Computed values

formula, space group, system, method, energy per atom referenced to the Cm-ordered phase with 42% unlike pairs [meV per atom]
Nb3AsP2, No. 8, Cm order with 50% unlike pairs, PBE, -1.273
ordered Sn0.125Si0.375Ge0.5, No. 8, Cm order with 46% unlike pairs, PBE, -6.637